Computed values

crystal, symmetry, case, method, remark, result, measured
SnO2, "Fd-3m, No. 227", -, r²SCAN+rVV10, -, calculated band gap 2.43 eV, "SnO2 (rutile, P42/mnm): band gap 3.7 eV (0 K)"
La8YCd, P4/m, -, r2SCAN, -, density 6.21 g/cm³; cohesive energy 3.70 eV/atom; states at Fermi level 1.20 per eV per atom, -
HfZrCu, "C2/m, No. 12", -, r2SCAN, -, volume 18.9 Å³ per atom, -
UMgAsN, "P4/nmm, No. 129", -, r2SCAN, the magnetic order is undecided, largest atomic moment 1.65 μB; magnetisation 0.31 T, -
In2S3, I41/amd, -, r2SCAN, -, depth of absorption at 30.4 nm by TDDFT 40.7 nm; depth of absorption at 58.4 nm by TDDFT 16.8 nm; reflectance at 30.4 nm by TDDFT 0.14 %; reflectance at 58.4 nm by TDDFT 4.5 %; depth of absorption at 30.4 nm over that at 58.4 nm 2.4, -
stannite Cu2HgSiTe4, I-42m, -, HSE06, -, calculated band gap 0.83 eV, -
LiPd3H4, "Pm-3m, No. 221", -, r2SCAN, -, density 8.33 g/cm³; energy above competing phases 28 meV/atom; cohesive energy 3.12 eV/atom; states at Fermi level 0.27 per eV per atom, -
CuSbTe, "C2/m, No. 12", -, r²SCAN+rVV10, -, formation energy 0.03 eV per atom, -
LuAu3O6, "C2/m, No. 12", -, r2SCAN, -, formation energy -1.11 eV per atom, -
Co3Ga4, "Im-3m, No. 229", -, r2SCAN, the magnetic order is undecided, magnetic moment 0.00 μB per atom, -
Ce2AuP2O, "P-1, No. 2", -, r2SCAN, the magnetic order is undecided, largest atomic moment 0.92 μB; magnetisation 0.19 T, -
VO2, P42nm, (110) surface, r2SCAN, -, work function 5.77 eV, VO2 (P21/c): work function 4.81 eV